MoSi2 in I4/mmm, interstitial H by LAK + defect scattering theory (remark: not checked against measurements; only the initial slope, as a whole at.% may add far less; may not be converged with the cell's size) → Δρ_0,avg/c in the dilute limit 18.4 μΩ cm per at.%
amorphous Al2O3 surface with an OH density of 7.2 nm⁻², reaction OH* + iPrOH → OiPr* + H2O (iPrOH = isopropanol), cell footprint 1.11 nm², gas pressure set to 10 Pa by transition-state theory on r2SCAN+rVV10 (remark: this method missed its lab check on sticking probabilities; one patch of a glass that a learned potential made; the slab has a lower form) → log₁₀ of the net reaction rate per surface site (s⁻¹) at 150 °C, side reactions ignored 1.5, log₁₀ of the net reaction rate per surface site (s⁻¹) at 250 °C, side reactions ignored 1.6, log₁₀ of the net reaction rate per surface site (s⁻¹) at 350 °C, side reactions ignored 1.2, log₁₀ of the net reaction rate per surface site (s⁻¹) at 450 °C, side reactions ignored 1.0
amorphous InGaZnO4 (cooled at 3 K/ps), Ga atom (bonded to 5 O; 2.29 Å from the defect) at an O vacancy holding one H (charge +1; as H on metal; the missing O was bonded to 2 Ga and 2 Zn; nearest metals Zn at 1.6 Å, Zn at 2.2 Å, Ga at 2.3 Å, Ga at 2.6 Å and Ga at 3.5 Å) by LAK on r2SCAN geometries (remark: such values missed their lab check; a learned potential made the glass) → C_Q (e²qQ/h) of ⁷¹Ga -14.8 MHz
aqueous cleavage of the Si-C bond of Si(OH)3-CH2NH2 (a cluster model of a low-k film, as made or after a plasma) by HF2⁻, associative pathway, 3 additional explicit waters, etchant concentration 1 mol/L by PBE0-D3(BJ)/SMD//B3LYP-D4 (remark: this method missed its lab check; B3LYP-D4 and ωB97M-V disagree, so the saddle may be misplaced) → ΔG‡(25 °C, largest rise from reactants or any earlier minimum) 114.3 kJ/mol, log10(k_Eyring/s⁻¹) per bond at 25 °C with 1 mol/L etchant -7.2
sinoite (Si2N2O), O–H defect pair (O_N–H_i), charge 0, C1 symmetry, local vibrational mode: the 2nd highest of 2, a bend or wag of H across its bond to Si, in a phonon gap by r2SCAN meta-GGA (remark: its lab check passed, but had no case like this) → harmonic frequency 829 cm-1
B in place of one Si atom 0.6 Å below the Ni-terminated δ-Ni2Si(100) surface, axes b < a < c by BEEF-vdW on rescaled rev-vdW-DF2 geometries (remark: the same calculation in rev-vdW-DF2 missed its lab check on pure metals) → segregation energy E_seg with respect to the same type of site at a depth of 3.5 Å (negative if this site is favoured) 0.29 eV
amorphous InGaZnO_x (In/Ga/Zn molar ratio 4/1/1), 48 In atoms, sample 2, generated by quenching, no defect introduced by LAK on r2SCAN geometries (remark: such values missed their lab check, which had only other elements; a learned potential made the glass) → ¹¹⁵In C_Q magnitude averaged over all sites 193 MHz, ⟨abs(C_Q)⟩ of ¹¹⁵In over the 24 sites with 5 In–O bonds each 198 MHz, ⟨abs(C_Q)⟩ of ¹¹⁵In over the 23 sites with 6 In–O bonds each 190 MHz
bare Mo(110) slab, surface Mo atom (bonded to 10 Mo, and to In of the adsorbate; 0.1 Å below the adsorbate-free surface's top heavy atom; one of 2 alike) beside the adsorbed product of the step InMe3 → InMe2* + Me*, adsorption density 0.89 nm⁻² by PBEsol ΔSCF on r2SCAN+rVV10 geometries (remark: its lab check passed, but had no case like this; the product may have lower forms) → Mo 3d5/2 binding energy (referenced to the Fermi level, calibrated to one measured line) 227.52 eV, Mo 3d5/2 core-level shift with respect to the substrate line -0.37 eV
amorphous SiO2 containing 1.4 free OH per nm², top Si atom (originally bonded to 4 O), cell area 1.45 nm² by r2SCAN+rVV10 (remark: one patch of a glass that a learned potential made; the site is in a strained three-membered ring; the surface is metastable, as it has a lower form) → atoms-in-molecules (AIM) Bader charge of Si 3.34 e, shortest Si-surface bond distance, d_min 1.62 Å
diffusion of the Al vacancy along the metastable form of the Σ5 (310)[001] symmetric tilt grain boundary in θ-CuAl2 by r2SCAN meta-GGA (remark: not checked against measurements; metastable, as the host can rebuild around the defect) → energy barrier to migration along [001] 0.62 eV, energy barrier to migration along [1-30] 1.00 eV, minimum migration barrier over directions, relative to the bulk value 0.07 eV, migration barrier in the easiest direction minus the bulk's, plus the segregation energy -0.87 eV
oxygen interstitial (O_i) in amorphous Ga-Zn oxide with Ga:Zn = 2:1, site relaxing to a peroxide at q = 0, first O: d(O–Ga) = 1.94, 1.96 Å, second O: d(O–Ga) = 1.89 Å, d(O–Zn) = 2.33 Å by DD-PBE0 (remark: a learned potential made the glass; not checked against measurements, and a related check on crystals missed; a single hole may be bound too weakly; one site in one model) → effective electron–electron correlation energy U -0.03 eV
cubic W in No. 229, unsupported (111) film with a thickness of 1.19 nm, made, 13 ML, T = 300 K, I ∥ [1-21] by PBEsol on rescaled r2SCAN geometries (remark: not checked against measurements) → ballistic conductance per unit width 7.24 G₀/nm, ballistic conductance per unit area 0.474 ×10¹⁵ S/m², per-area ballistic conductance ratio (G/A)/(G/A)_bulk 0.501, electrical conductivity normalized to the bulk value for the same constant relaxation time 0.230
H/Si(100)-(2×1) at one H per dimer atom, reaction Si-H* + MoCl5 → Si-Cl* + MoHCl4, supercell area of 1.18 nm² by HSE06-D3(BJ)//r2SCAN+rVV10 (remark: r2SCAN+rVV10 missed its lab check on barriers) → activation energy from the adsorbed state 0.73 eV, transition-state energy relative to the separated reactants -0.26 eV
Ru(0001) (clean surface), HfCl4 adsorbed on a full inhibitor layer of iodoethane (bound by EtI → C2H4* + I* + ½ H2; 2.5 per nm²), cell footprint 1.57 nm², gas pressure set to 10 Pa by transition-state theory on rev-vdW-DF2//r2SCAN+rVV10 (remark: not checked against measurements; the inhibitors move aside, over an unknown barrier; with estimated vibrations) → log10 of the fractional coverage of physisorbed or chemisorbed intact molecules in equilibrium with the gas at 250 °C, not counting reactions -10.9
gaseous InCl(NEt2), name: chloro(diethylamido)indium by r2SCAN-D4//ωB97X-D3(BJ) (remark: not checked against measurements; the ion is at best metastable) → adiabatic IP 6.99 eV
gaseous CF3C≡CH, name: 3,3,3-trifluoropropyne by ωB97M-V//ωB97X-D3(BJ) → IE_v 11.98 eV, adiabatic IP 11.65 eV
cubic intermetallic RuAl in No. 221, (100) biaxial tension, equal in-plane strains, zero out-of-plane normal stress by r2SCAN meta-GGA (remark: run without spin, though a magnetic state lies lower at the highest stress; past the first instability in r2SCAN) → separation r(Ru–Ru) of the neighboring atoms pulled apart most when biaxially strained by 12% 3.339 Å, separation r(Ru–Ru) of the neighboring atoms pulled apart most when biaxially strained by 14% 3.398 Å, separation r(Ru–Ru) of the neighboring atoms pulled apart most when biaxially strained by 16% 3.458 Å, separation r(Ru–Ru) of the neighboring atoms pulled apart most when biaxially strained by 18% 3.518 Å
aluminum nitride AlN in No. 186, ordered alloy with Sc substituting for 1 of 6 Al atoms, B4 parent lattice, cell formula Al5ScN6, cell symmetry P31m, total charge 0, tensile axis [0001], uniaxial stress conditions by r2SCAN meta-GGA → dilatation at 1% applied strain in tension 0.5 %, dilatation at 2.5% applied strain in tension 1.4 %, dilatation at 5% applied strain in tension 2.8 %, dilatation at 7.5% applied strain in tension 4.4 %, dilatation at 10% applied strain in tension 6.2 %, dilatation at 12.5% applied strain in tension 8.0 %
wurtzite AlN with Sc on 33.3% of the cation sites, (0001) film at +3% biaxial strain, one quasi-random Al32Sc16N48 cell, uniform polarization reversal through the layered hexagonal structure by r2SCAN+rVV10 (remark: this method missed its lab check; real films switch at far lower fields) → forward-switching intrinsic E_c, from the steepest gradient of the energy–polarization path 9.2 MV/cm, backward intrinsic coercive field (maximum-slope estimate from the switching path) 9.1 MV/cm
cubic intermetallic Al3Sc in No. 221, Fe impurity, rich limits from the elemental reference phases or the onset of spontaneous vacancy formation, neglecting secondary compound phases by optB86b-vdW on r2SCAN geometries (remark: the same calculation in r2SCAN missed its lab check) → Al-rich equilibrium activation enthalpy of diffusion via V_Al, with its most stable site as the zero of energy 3.04 eV, activation energy for Al-vacancy-mediated diffusion at equilibrium under Sc-rich conditions, referenced to the most stable site 2.40 eV
Si dangling bond (back-bonded to two Ge and one Si) near the HfO2/SiO2/Si0.75Ge0.25(001) interface with Si0.75Ge0.25 strained to Si, 0.6 Å into the Si0.75Ge0.25 from interface 4, the lower (001) face of Si0.75Ge0.25 against SiO2, total charge 0, reaction: Si-H + H′2 → Si-H′ + HH′ by r2SCAN meta-GGA (remark: one path at one site in one model; only H's modes are counted; the same calculation in HSE06 missed its lab check) → zero-point energy correction to the forward activation energy, with hydrogen -0.132 eV, ΔZPE of the forward barrier for D -0.093 eV, ZPVE correction to the reverse reaction barrier with H -0.131 eV, zero-point shift of the backward barrier, ²H -0.093 eV, ΔE_ZPE (reaction, H) 0.000 eV, ΔE_ZPE (reaction, D) 0.000 eV
bare Co(0001), MoO2Cl2 adsorbed on a full inhibitor layer of butanethiol (bound by BuSH → C4H9S* + ½ H2; 6.1 per nm²), less one molecule per cell,, 1.47 nm² cell by optB88-vdW//r2SCAN+rVV10 (remark: not checked against measurements) → non-dissociative adsorption energy (negative if bound) -1.83 eV
amorphous In-Ga-Zn oxide (In:Ga:Zn = 2:1:1), Zn atom (bonded to 4 O; to 5 O without the defect; 3.06 Å from the defect) at interstitial H (charge +1; as a hydroxyl; nearest metals Zn at 2.3 Å, Ga at 2.4 Å, Zn at 2.9 Å, Zn at 3.0 Å and In at 3.0 Å) by LAK on r2SCAN geometries (remark: such values missed their lab check; a learned potential made the glass; the structure isn't a minimum in HSE06) → electric quadrupole interaction constant C_Q(⁶⁷Zn) -15.0 MHz
(001)-oriented CuCl2 surface, reaction Cu* + 2 Cl* + THF(g) → Cu vacancy + CuCl2(THF)(g) at a top Cu atom (originally bonded to 4 Cl), cell area 1.67 nm² by HSE06-D3(BJ)//r2SCAN+rVV10 (remark: not checked against measurements; a lower magnetic state may exist; its electronic state is in doubt) → net reaction energy per atom removed 2.67 eV
SiF3I* on Si-terminated PtSi(011) (setting with b < a < c) by detailed balance with unit sticking on r2SCAN+rVV10//rev-vdW-DF2 (remark: the same calculation in rev-vdW-DF2 missed its lab check on binding energies) → desorption rate constant at 200 °C, log10(k/s⁻¹) 12.5, desorption rate constant at 300 °C, log10(k/s⁻¹) 13.1, desorption rate constant at 400 °C, log10(k/s⁻¹) 13.4
the reaction 2 Co(iPr-dad)2(g) + 9 AlH3(N(CH3)3)(g) → Co2Al9(s) + 9 N(CH3)3(g) + 12 C2H4(g) + 8 HCN(g) + 35/2 H2(g), iPr-dad: 1,4-diisopropyl-1,4-diazabutadiene by rev-vdW-DF2 (remark: this method missed its lab check, putting depositions too far uphill) → electronic contribution to the reaction energy 18.38 eV, Gibbs free energy change at 200 °C for gaseous reactants and products each at 1 bar -8.82 eV, Gibbs free energy change at 300 °C for gaseous reactants and products each at 1 bar -13.84 eV, Gibbs free energy change at 400 °C for gaseous reactants and products each at 1 bar -18.86 eV
Rh in Fm-3m, free-standing 0.22 nm thick (111) film, 1 atomic layer, 300 K, current along [1-21] by r2SCAN meta-GGA (remark: not checked against measurements; magnetic here, unlike the bulk, perhaps spuriously) → ballistic conductance per unit width 9.07 G₀/nm, ballistic conductance per unit area 3.20 ×10¹⁵ S/m², per-area ballistic conductance ratio (G/A)/(G/A)_bulk 1.39, electrical conductivity normalized to the bulk value for the same constant relaxation time 1.48, majority-spin ballistic conductance fraction G_maj/(G_maj + G_min) 29 %
monoclinic Ga2O3, Mg-for-Ga substitution, charge 0, spin 1/2, on the Ga site with 6 O at a mean 2.00 Å, about C1 symmetry, nucleus: Ga with 4 O at 1.81 to 1.86 Å, 3.29 Å from the atom with the most spin by HSE06 hybrid DFT (remark: the isotropic part lacks core polarization) → A_iso(⁶⁹Ga) -5.89 MHz, ⁶⁹Ga anisotropic hyperfine parameter b (A∥ = a + 2b) 0.50 MHz
conversion of adsorbed MoO(NH) to adsorbed Mo(OH)N on Mo/N-terminated β-Mo2N(001) by RPBE//rev-vdW-DF2 (remark: this method puts whole depositions too far uphill) → energy of reaction with all species adsorbed separately 0.79 eV
delta-Ga3Ni5, top surface (011), transport within that plane at right angles to [100], monocrystalline, completely diffuse boundary scattering, cell chosen with a < b by r2SCAN + a Boltzmann size-effect model (remark: not checked against measurements; its bulk resistivity comes from a calculation that missed its lab check) → square-wire resistivity at 295 K and 5 nm linewidth 51.4 micro-ohm cm, square-wire resistivity at 295 K and 10 nm linewidth 33.6 micro-ohm cm, square-wire resistivity at 295 K and 20 nm linewidth 24.4 micro-ohm cm
a free-standing (100) film of 6 cation layers cut from monoclinic (P21/c) HfO2, with 1 × (O replaced by 2 F) on each face per 27 Å² cell by r2SCAN on r2SCAN+rVV10 geometries (remark: not checked against measurements) → specific surface energy (mean of both faces, relative to the crystal and free HF and H2O at 0 K) 0.44 J/m², formation energy relative to bulk monoclinic P21/c and gas-phase HF and H2O at 0 K 123.8 meV per cation, ΔE per O → 2 F exchange vs. the bare slab (HF in, H2O out, negative if favorable) -2.593 eV, abs(E_vac(top face) − E_vac(bottom face)) 0.00 eV
Ti(N(CH3)2)Cl adsorbed on Si-terminated C54-TiSi2(111) by r2SCAN+rVV10//rev-vdW-DF2 (remark: the same calculation in rev-vdW-DF2 missed its lab check) → formation energy (reference states: Ti(s), CH4(g), NH3(g), HCl(g), H2(g)) -1.35 eV